First-principles data

With rev-vdW-DF2, we obtain for the band of the bend of SiH bonded to three Si (8 modes per cell) at the reacting site after the step BCl3(g) → BCl2* + Cl* (at two bonded surface atoms (bare Si and bare Si)) on otherwise hydrogen-terminated Si(110) surface (lateral cell size 1.3 nm²) (remark: not checked against measurements; the product may have lower forms) an I$_{IR}$ per cell (E ⊥ surface) of 4.7 km/mol.
Calculations on the band of the C-C stretch of CH bonded to two C and Zr (mixed with the bend of CH bonded to two C and Zr; the higher in wavenumber of 2 such; 2 modes per cell) at the reacting site after the step O-SiMe3* + ZrCp(NMe2)3 → O-Zr(C5H5)(NMe2)2* + SiMe3(NMe2) (earlier: SiMe3(NMe2) binds at O-H and loses NMe2 as HNMe2) on SiO$_{2}$(101) (α-cristobalite, 4.9 single silanols/nm²) (lateral cell size 1.6 nm²) with rev-vdW-DF2 (remark: not checked against measurements; the product may have lower forms) yield an I$_{IR}$ per cell (E ⊥ surface) of 0.1 km/mol.
Calculations on the band of the C-H stretch of CH3 bonded to N (the lower in wavenumber of 2 such; 3 modes per cell) at the reacting site after the step Ti(NMe2)4 → Ti(NMe2)3* + NMe2* on Ir(111) with no preadsorbed species (lateral cell size 1.0 nm²) with rev-vdW-DF2 (remark: not checked against measurements; the product may have lower forms) yield an I$_{IR}$ per cell (E ⊥ surface) of 0.9 km/mol.
Calculations on the band of the rock of NH2 bonded to Si (the 2nd highest in wavenumber of 3 such; one mode per cell) at the reacting site after the step N-H* + Hf(NEtMe)4 → N-Hf(NEtMe)3* + HNEtMe on β-Si$_{3}$N$_{4}$(0001) with NH$_{2}$ and NH coverages of 6.0 and 6.0 nm⁻² (lateral cell size 1.5 nm²) with PBEsol (remark: not checked against measurements; the product may have lower forms; rough, from few k-points) yield an in-plane IR intensity per cell (x + y) of 26 km/mol.
With rev-vdW-DF2, we obtain for the band of the C-H stretch of CH3 bonded to N (the lower in wavenumber of 2 such; 2 modes per cell) at the reacting site before the step SiMe3* → SiMe2* + Me* (earlier: SiMe3(NMe2) dissociates at its bond to NMe2) on Ru(0001) with no preadsorbed species (lateral cell size 1.0 nm²) (remark: not checked against measurements) an I$_{IR}$ per cell (E ⊥ surface) of 4.5 km/mol.